Compound	Space group	System	Theory	Remark	Result
gas-phase insertion ScCp2Cl + SiF2 → Sc(SiClF2)Cp2	-	-	collision-limit rate theory on ωB97M-V//ωB97X-D3(BJ)	this method missed its lab check on rates; no saddle was found, and the real rate may be far lower; may be far slower at low pressure; the bond is only partly broken in the product	log10 k$_{∞}$ at 100 °C (upper limit, k$_{∞}$ in cm³ molecule⁻¹ s⁻¹) -9.5; log10 k$_{∞}$ at 200 °C (upper limit, k$_{∞}$ in cm³ molecule⁻¹ s⁻¹) -9.5; log10 k$_{∞}$ at 300 °C (upper limit, k$_{∞}$ in cm³ molecule⁻¹ s⁻¹) -9.4; log10 k$_{∞}$ at 400 °C (upper limit, k$_{∞}$ in cm³ molecule⁻¹ s⁻¹) -9.5
SiC	P6$_{3}$mc	F on the C sublattice at the Si-terminated core of the Frank partial dislocation of vacancy character, polytype 4H, Burgers vector b = 1/4[0001], line sense ⟨11-20⟩, fault lying in (0001), best core structure located, defects 12.3 Å apart along the core	HSE06 on r2SCAN geometries	the same calculation in r2SCAN missed its lab check in Si	defect–dislocation binding energy at E$_{F}$ = E$_{V}$ + 0.59 eV, positive for attraction 1.57 eV; defect–dislocation binding energy at E$_{F}$ = E$_{V}$ + 2.27 eV, positive for attraction 3.51 eV